Simulation summary

Compound, Space group, Case, Method, Remark, Isotropic hyperfine parameter a for ²⁷Al [MHz], b(²⁷Al) = (A∥ − A_iso)/2 [MHz]
sapphire (Al2O3), -, "Al-site C neighboring Al-site C, charge +3, spin 1/2, about C1 symmetry, nucleus: Al with 6 O at 1.83 to 2.00 Å, 1.89 Å from the atom with the most spin", r²SCAN on HSE06 geometries, the isotropic part lacks core polarization, -21.4, 0.73
wurtzite AlN, -, "N-site C neighboring Al-site Mg, charge +1, spin 1/2, about C1 symmetry, nucleus: Al with 4 N at 1.87 to 1.96 Å, 2.91 Å from the atom with the most spin", DD-PBE0 on HSE06 geometries, this charge is never the stable one; the isotropic part lacks core polarization, 38.9, 3.81
C, Fd-3m, "Al on C's site next to Be on C's site, charge +1, spin 1, about C3v symmetry, nucleus: Al with 1 Be at 1.94 Å and 6 C at 1.96 to 2.14 Å, part of the defect, 1.96 Å from the atom with the most spin", r²SCAN on HSE06 geometries, the isotropic part lacks core polarization, -46.8, -4.06
β-Ga2O3, C2/m, "Al on Ga's site next to Be on Ga's site, charge 0, spin 1/2, on the Ga site with 4 O at a mean 1.84 Å and the Ga site with 6 O at a mean 2.00 Å, about C1 symmetry, nucleus: Al with 6 O at 1.88 to 2.00 Å, part of the defect, 4.68 Å from the atom with the most spin", DD-PBE0 on HSE06 geometries, the isotropic part lacks core polarization, -0.03, 0.19
alpha-quartz SiO2, P3221, "Al on Si's site next to interstitial Na, charge +1, spin 1/2, about C1 symmetry, nucleus: Al with 4 O at 1.68 to 1.81 Å, part of the defect, 1.81 Å from the atom with the most spin", r²SCAN on HSE06 geometries, "HSE06, which gave the structure, may spread the hole too far; the isotropic part lacks core polarization", -25.8, 0.39
4H-SiC, No. 186, "Si-site Al neighboring Si-site Mg, 4H polytype, charge 0, spin 3/2, on the hexagonal site of Si and the quasi-cubic site of Si, about Cs symmetry, nucleus: Al with 4 C at 1.96 to 1.99 Å, part of the defect, 1.96 Å from the atom with the most spin", PBEsol on HSE06 geometries, the isotropic part lacks core polarization, -5.94, 0.98
rutile SnO2, -, "Sn-site Al neighboring Sn-site In, charge -1, spin 1/2, about Cs symmetry, nucleus: Al with 6 O at 1.86 to 2.06 Å, part of the defect, 2.06 Å from the atom with the most spin", r²SCAN on HSE06 geometries, the isotropic part lacks core polarization, -15.1, 0.73